Simulation summary

When AlGaIr4Y2Zr2 (space group #21) is calculated with WC (remark: doubtful: it includes the strain energy of another functional's geometry), the formation energy is -0.79 eV/atom.
We ran GGA-PBEsol on Ba3Ti2S6 (barium titanium sulfide) (space group #139) (+1% biaxial strain in the (001) plane) and found that its magnetic moment is 0.04 μB/atom.